Simulation summary

We ran CCSD(T)//ωB97X-D3(BJ) on non-resonant production of the C⁺/Br⁻ ion pair by electron impact on gaseous CBr (remark: not checked against measurements) and found that its thermochemical threshold at 0 K is 11.26 eV.
When the gas-phase dissociative ionization e⁻ + Se(CF3) → Se + CF3⁺ + 2 e⁻ is calculated with CCSD(T)//ωB97X-D3(BJ) (remark: not checked against measurements), the thermochemical threshold at 0 K is 11.61 eV.
When the gas-phase dissociative ionization e⁻ + AlCl2(OMe) → AlCl(OMe) + Cl⁺ + 2 e⁻ is calculated with ωB97M-V//ωB97X-D3(BJ) (remark: not checked against measurements), the thermochemical threshold at 0 K is 18.10 eV.
When the gas-phase dissociative electron attachment e⁻ + Nb(SH)3 → Nb(SH)2⁻ + SH is calculated with r2SCAN-D4//ωB97X-D3(BJ) (remark: not checked against measurements; a ground state's spin is unsure; the neutral has a lower form), the thermochemical threshold at 0 K is 2.11 eV.
When the dissociative (e,2e) ionization of gas-phase IrCl(PF3) to PF3⁺ and neutral IrCl is calculated with PBE0-D3(BJ)//ωB97X-D3(BJ) (remark: not checked against measurements), the thermochemical threshold at 0 K is 13.73 eV.
We ran PBE0-D3(BJ)//ωB97X-D3(BJ) on the gas-phase dissociative electron attachment e⁻ + Ti(iPr)(OMe)3 → Ti(iPr)(OMe)2 + OCH3⁻ (remark: not checked against measurements) and found that its thermochemical threshold at 0 K is 2.90 eV.
When the gas-phase dissociative electron attachment e⁻ + GeMe2Br2 → GeMeBr2⁻ + CH3 is calculated with B2GP-PLYP-D3(BJ)//ωB97X-D3(BJ) (remark: not checked against measurements), the thermochemical threshold at 0 K is 0.33 eV.
When the gas-phase dissociative ionization e⁻ + InMe3(PH3) → InMe3⁺ + PH3 + 2 e⁻ is calculated with B2GP-PLYP-D3(BJ)//ωB97X-D3(BJ) (remark: not checked against measurements), the thermochemical threshold at 0 K is 8.31 eV.
When the gas-phase ion-pair formation e⁻ + Si(NMe2)3(OiPr) → Si(NMe2)2(OiPr)⁺ + NMe2⁻ + e⁻ is calculated with PBE0-D3(BJ)//ωB97X-D3(BJ) (remark: not checked against measurements), the thermochemical threshold at 0 K is 8.91 eV.
We ran PBE0-D3(BJ)//ωB97X-D3(BJ) on the gas-phase ion-pair formation e⁻ + TaCl2Br2 → TaCl2Br⁺ + Br⁻ + e⁻ (remark: not checked against measurements) and found that its thermochemical threshold at 0 K is 7.95 eV.
We ran B2GP-PLYP-D3(BJ)//ωB97X-D3(BJ) on the gas-phase dissociative electron attachment e⁻ + Mo(CO)(PMe3) → Mo(CO)⁻ + PMe3 (remark: not checked against measurements; spin-contaminated; a ground state's spin is unsure) and found that its thermochemical threshold at 0 K is 1.27 eV.
We ran r2SCAN-D4//ωB97X-D3(BJ) on the electron-induced loss of a singly charged chlorine cation from gas-phase Cl2O leaving neutral ClO and 2 free electrons (remark: not checked against measurements) and found that its thermochemical threshold at 0 K is 14.36 eV.
We ran CCSD(T)//ωB97X-D3(BJ) on the Hf(NH2) + Cl⁻ channel of DEA to gaseous HfCl(NH2) (remark: not checked against measurements; the spin-orbit correction may lower a closed shell slightly too much) and found that its thermochemical threshold at 0 K is 1.71 eV.
We ran B2GP-PLYP-D3(BJ)//ωB97X-D3(BJ) on electron-impact ion-pair formation from gas-phase SiF3Cl giving SiF3⁺ and Cl⁻ (remark: not checked against measurements) and found that its thermochemical threshold at 0 K is 10.54 eV.
We ran CCSD(T)//ωB97X-D3(BJ) on the reaction AsO2(OH)(g) + e⁻ → AsO(OH)⁻(g) + O(g) (remark: not checked against measurements) and found that its thermochemical threshold at 0 K is 2.10 eV.
When the electron-induced loss of a singly charged oxygen cation from gas-phase RhOI2 leaving neutral RhI2 and 2 free electrons is calculated with r2SCAN-D4//ωB97X-D3(BJ) (remark: not checked against measurements; a ground state's spin is unsure), the thermochemical threshold at 0 K is 17.85 eV.
We ran PBE0-D3(BJ)//ωB97X-D3(BJ) on the dissociative (e,2e) ionization of gas-phase W(CO)(NO) to NO⁺ and neutral W(CO) (remark: not checked against measurements; a ground state's spin is unsure) and found that its thermochemical threshold at 0 K is 13.05 eV.
We ran B2GP-PLYP-D3(BJ)//ωB97X-D3(BJ) on the gas-phase dipolar dissociation e⁻ + WOF4(AsH3) → WOF4⁻ + AsH3⁺ + e⁻ (remark: not checked against measurements) and found that its thermochemical threshold at 0 K is 7.85 eV.
When the gas-phase dissociative ionization e⁻ + RuCp(CO) → RuCp⁺ + CO + 2 e⁻ is calculated with ωB97M-V//ωB97X-D3(BJ) (remark: not checked against measurements), the thermochemical threshold at 0 K is 7.88 eV.
We ran PBE0-D3(BJ)//ωB97X-D3(BJ) on electron-attachment-induced fragmentation of gaseous Hf(OH) into OH⁻ and a neutral hafnium atom (remark: not checked against measurements; an atom's spin-orbit lowering may be too small) and found that its thermochemical threshold at 0 K is 3.98 eV.
We ran B2GP-PLYP-D3(BJ)//ωB97X-D3(BJ) on the gas-phase dissociative ionization e⁻ + iPrNH2 → CH3CHNH2⁺ + CH3 + 2 e⁻ (parent molecule: isopropylamine) (remark: this method's mean absolute error is over its lab check's limit) and found that its thermochemical threshold at 0 K is 9.03 eV.
When the gas-phase dissociative ionization e⁻ + TeCl(NMe2) → TeCl⁺ + NMe2 + 2 e⁻ is calculated with PBE0-D3(BJ)//ωB97X-D3(BJ) (remark: not checked against measurements), the thermochemical threshold at 0 K is 10.73 eV.
When the InH2 + Cl⁻ channel of DEA to gaseous InH2Cl is calculated with PBE0-D3(BJ)//ωB97X-D3(BJ) (remark: not checked against measurements), the thermochemical threshold at 0 K is 0.63 eV.
We ran B2GP-PLYP-D3(BJ)//ωB97X-D3(BJ) on the reaction MnO2F(g) + e⁻ → MnO2⁻(g) + F(g) (remark: not checked against measurements; a ground state's spin is unsure; spin-contaminated) and found that its thermochemical threshold at 0 K is 2.32 eV.
We ran PBE0-D3(BJ)//ωB97X-D3(BJ) on the gas-phase ion-pair formation e⁻ + InMe(NiPr2) → In(NiPr2)⁺ + CH3⁻ + e⁻ (remark: not checked against measurements) and found that its thermochemical threshold at 0 K is 7.32 eV.
When the gas-phase ion-pair formation e⁻ + ScOCl → ScCl⁺ + O⁻ + e⁻ is calculated with PBE0-D3(BJ)//ωB97X-D3(BJ) (remark: not checked against measurements), the thermochemical threshold at 0 K is 12.01 eV.
When the gas-phase ion-pair formation e⁻ + SnCp2 → SnCp⁺ + Cp⁻ + e⁻ is calculated with PBE0-D3(BJ)//ωB97X-D3(BJ) (remark: not checked against measurements), the thermochemical threshold at 0 K is 6.12 eV.
When the electron-induced loss of a singly charged iodine cation from gas-phase BiI2 leaving neutral BiI and 2 free electrons is calculated with r2SCAN-D4//ωB97X-D3(BJ) (remark: not checked against measurements), the thermochemical threshold at 0 K is 12.13 eV.
We ran PBE0-D3(BJ)//ωB97X-D3(BJ) on the gas-phase electron–HCOOH collision process yielding the HOCO⁺ fragment ion, a neutral H atom and 2 free electrons (parent molecule: formic acid) and found that its thermochemical threshold at 0 K is 12.19 eV.
We ran B2GP-PLYP-D3(BJ)//ωB97X-D3(BJ) on the gas-phase dissociative electron attachment e⁻ + Hf(NH2)2(NMe2)2 → Hf(NH2)2(NMe2) + NMe2⁻ (remark: not checked against measurements) and found that its thermochemical threshold at 0 K is 3.68 eV.
We ran B2GP-PLYP-D3(BJ)//ωB97X-D3(BJ) on the gas-phase ion-pair formation e⁻ + IrCp(PH3) → Ir(PH3)⁺ + Cp⁻ + e⁻ (remark: not checked against measurements) and found that its thermochemical threshold at 0 K is 8.95 eV.
When the gas-phase ion-pair formation e⁻ + Fe(dmbd)(CO)2 → Fe(CO)2⁻ + dmbd⁺ + e⁻ (dmbd: 2,3-dimethylbutadiene) is calculated with r2SCAN-D4//ωB97X-D3(BJ) (remark: not checked against measurements; a ground state's spin is unsure), the thermochemical threshold at 0 K is 9.61 eV.